Calculated properties

formula, space group, system, theory, Seebeck coefficient at 900 K (doping 1e+18 per cm³) [μV/K], Seebeck coefficient at 900 K (doping 1e+19 per cm³) [μV/K], Seebeck coefficient at 900 K (doping 1e+20 per cm³) [μV/K], Seebeck coefficient at 900 K (doping 1e+21 per cm³) [μV/K]
YCl3, C2/m, electrons, HSE06 + SOC, -771, -572, -375, -182